DFT results

Calculations on HfO2: monoclinic HfO2 with 1 C, 1 F and 3 H added, and 1 O removed, structure 0db894 with PBEsol yield an energy difference ΔE with respect to the starting configuration of -3.10 eV.
With PBEsol, we obtain for Si: silicon with 1 B added and 3 Si removed, structure 35802d an energy difference ΔE with respect to the starting configuration of -2.22 eV.
Calculations on SiO2: α-quartz with 1 O, 1 P and 3 H added, and 1 Si removed, in charge state +1, structure 7d62d8 with PBEsol yield an energy difference ΔE with respect to the starting configuration of -1.25 eV.
Calculations on AlN: AlN with 1 Ge, 1 O and 1 H added, and 1 Al and 2 N removed, structure 21cdae with PBEsol yield an energy difference ΔE with respect to the starting configuration of -2.68 eV.
Calculations on TiN(001) + 1 N + 1 O + 2 H (structure 775734) with r2SCAN meta-GGA yield an energy difference ΔE with respect to the starting configuration of -0.56 eV.
With r2SCAN meta-GGA, we obtain for SiC: 4H-SiC with 2 Cl and 1 H added, in charge state +2, structure 711f65 an energy difference ΔE with respect to the starting configuration of -1.45 eV.